crystal  system  method  remark  result
the aqueous cleavage of the Si-H bond of Si(GeH3)3-H (a cluster model of SiGe) by water  3 further explicit waters, in pure water, associative path  PBE0-D3(BJ)/SMD//B3LYP-D4  this method missed its lab check; the change with temperature is unreliable  log10 of the Eyring rate per bond in s⁻¹ (80 °C, in pure water) -7.9; log10 of the Eyring rate per bond in s⁻¹ (160 °C, in pure water) -5.6
In-O cleavage by aqueous HO₂⁻ (O-O bond preserved) in an In(OH)₂(H₂O)-OIn(OH)₂(H₂O) cluster representing In₂O₃  3 added explicit waters, c(etchant) = 1 mol/L, via initial addition of the new group to the metal  LC-ωPBE-D3(BJ)/SMD//B3LYP-D4  this method missed its lab check; the change with temperature is unreliable; the metal has fewer neighbors than in many solids, so may react far more easily than its film; the metal may hold too few waters; ωB97M-V's barriers on metals are below measured ones; forms with a further bridge, which can be much lower, were left out  log10 of the Eyring rate per bond in s⁻¹ (80 °C, 1 mol/L of etchant) 7.2
aqueous cleavage of the Ge-Si bond of Ge(OSiH3)3-SiH3 (a cluster model of SiGe under its native oxide) by water  adduct-free direct route in pure H₂O, 3 explicit waters in addition to the reactants  r2SCAN-D4/SMD//B3LYP-D4  this method missed its lab check; the change with temperature is unreliable; ωB97M-V's barriers for Ge and SiGe are far above those from measured etch rates  log10 of the Eyring rate per bond in s⁻¹ (80 °C, in pure water) -13.4; log10 of the Eyring rate per bond in s⁻¹ (160 °C, in pure water) -10.1
aqueous cleavage of the Si-Si bond of Si(OH)-Si at a corner of a ten-atom cage cut from silicon and capped with H, as on a (111) face (a cluster model of silicon) by F⁻  associative pathway, 3 additional explicit waters, etchant concentration 1 mol/L  LC-ωPBE-D3(BJ)/SMD//B3LYP-D4  this method missed its lab check; the change with temperature is unreliable  log10 of the Eyring rate per bond in s⁻¹ (80 °C, 1 mol/L of etchant) -2.2
the aqueous cleavage of the Si-F bond of SiH(SiH3)2-F (a cluster model of silicon after a halogen's etch) by OH⁻  3 further explicit waters, etchant at 1 mol/L, associative path  DLPNO-CCSD(T)/CBS//B3LYP-D4 plus ωB97M-V/SMD solvation  this method missed its lab check; the change with temperature is unreliable; rough, as its top isn't a saddle  log10 of the Eyring rate per bond in s⁻¹ (80 °C, 1 mol/L of etchant) 5.3
wet-etch reaction in which aqueous F⁻ breaks the Ge-H bond of a GeH(SiH₃)₂-H cluster modeling SiGe  with 3 extra water molecules treated explicitly, 1 mol L⁻¹ etchant, direct pathway involving no adduct  LC-ωPBE-D3(BJ)/SMD//B3LYP-D4  this method missed its lab check; the change with temperature is unreliable; ωB97M-V's barriers for Ge and SiGe are far above those from measured etch rates  log10 of the Eyring rate per bond in s⁻¹ (80 °C, 1 mol/L of etchant) -17.2
the aqueous oxidation of the Si-H bond of Si(SiH3)3-H (a cluster model of silicon) by peracetic acid with HF  3 further explicit waters, etchant at 1 mol/L, its parts already together, one-step oxidation  ωB97M-V/C-PCM//B3LYP-D4  this method missed its lab check; the change with temperature is unreliable; B3LYP-D4 and ωB97M-V disagree, so the saddle may be misplaced; probably too high, as this functional overestimates saddles with a long O-O bond  log10 of the Eyring rate per bond in s⁻¹ (80 °C, 1 mol/L of preassociated etchant) -10.3
oxidation of the germanium model compound GeH(OH)₂–GeH₃ at its Ge–Ge bond by the HO₂⁻ anion in water  stepwise oxidation mechanism, 3 additional explicit waters, etchant concentration 1 mol/L  r2SCAN-D4/SMD//B3LYP-D4  this method missed its lab check; the change with temperature is unreliable; ωB97M-V's barriers for Ge and SiGe are far above those from measured etch rates  log10 of the Eyring rate per bond in s⁻¹ (80 °C, 1 mol/L of etchant) 6.2
aqueous cleavage of the Si-O bond of C6H18O3Si3 (SMILES C[Si]1(C)O[Si](C)(C)[O:2][Si:1](C)(C)O1, between its mapped atoms) by OH⁻  associative pathway, 3 additional explicit waters, etchant concentration 1 mol/L  ωB97M-V/C-PCM//B3LYP-D4  this method missed its lab check; the change with temperature is unreliable  log10 of the Eyring rate per bond in s⁻¹ (80 °C, 1 mol/L of etchant) 0.7
rupture of the Ge–Si bond of GeH₂(SiH₃)-SiH₃ (a molecular model of SiGe) in water on attack by HO₂⁻ (whose O–O linkage stays intact)  with 3 extra water molecules treated explicitly, 1 mol L⁻¹ etchant, direct pathway involving no adduct  LC-ωPBE-D3(BJ)/SMD//B3LYP-D4  this method missed its lab check; the change with temperature is unreliable; rough, as its top isn't a saddle; ωB97M-V's barriers for Ge and SiGe are far above those from measured etch rates  log10 of the Eyring rate per bond in s⁻¹ (80 °C, 1 mol/L of etchant) -8.5
HF-induced splitting of Si(OH)₃-OSiH₃ (SiO₂ model cluster) at its Si–O bond with H₃O⁺ as co-reactant under aqueous conditions  associative mechanism, 3 additional explicit waters, preformed etchant complex at 1 mol/L  LC-ωPBE-D3(BJ)/SMD//B3LYP-D4  this method missed its lab check; the change with temperature is unreliable  log10 of the Eyring rate per bond in s⁻¹ (80 °C, 1 mol/L of preassociated etchant) 1.2
wet-etch step in which aqueous OH⁻ breaks the Sc-O bond of the Sc₂O₃ cluster model ScF₂(H₂O)-OSc(OH)₂(H₂O)  extra explicit H2O: 3, etchant: 1 mol/L, reaction type: hydrolysis  ωB97M-V/C-PCM//B3LYP-D4  this method missed its lab check; the change with temperature is unreliable; the metal has fewer neighbors than in many solids, so may react far more easily than its film; the metal may hold too few waters; ωB97M-V's barriers on metals are below measured ones; forms with a further bridge, which can be much lower, were left out  log10 of the Eyring rate per bond in s⁻¹ (80 °C, 1 mol/L of etchant) 3.5
the aqueous oxidation of the Si-H bond of Si(OSiH3)(SiH3)(OH)-H (a cluster model of silicon with oxygen) by peracetic acid  3 further explicit waters, etchant at 1 mol/L, multistep oxidation  PBE0-D3(BJ)/SMD//B3LYP-D4  this method missed its lab check; the change with temperature is unreliable  log10 of the Eyring rate per bond in s⁻¹ (80 °C, 1 mol/L of etchant) -0.7
Si-Si cleavage reaction between F⁻(aq) and the SiH₂(OH)-SiF₃ cluster model of silicon  associative pathway, 3 additional explicit waters, etchant concentration 1 mol/L  DLPNO-CCSD(T)/CBS//B3LYP-D4 plus ωB97M-V/SMD solvation  this method missed its lab check; the change with temperature is unreliable  log10 of the Eyring rate per bond in s⁻¹ (80 °C, 1 mol/L of etchant) 5.8
Ge–O bond cleavage in GeCl₃-OGeH₃ (a cluster model of GeO₂) by HCl in aqueous solution  associative mechanism, 3 additional explicit waters, preformed etchant complex at 1 mol/L  r2SCAN-D4/SMD//B3LYP-D4  this method missed its lab check; the change with temperature is unreliable  log10 of the Eyring rate per bond in s⁻¹ (80 °C, 1 mol/L of preassociated etchant) 2.2
the aqueous cleavage of the Si-N bond of Si(NH2)3-NHCH3 (a cluster model of SiCN) by HF2⁻  3 further explicit waters, etchant at 1 mol/L, associative path  r2SCAN-D4/SMD//B3LYP-D4  this method missed its lab check; the change with temperature is unreliable; ωB97M-V's Si-N barriers are far below those from measured etch rates  log10 of the Eyring rate per bond in s⁻¹ (80 °C, 1 mol/L of etchant) 8.0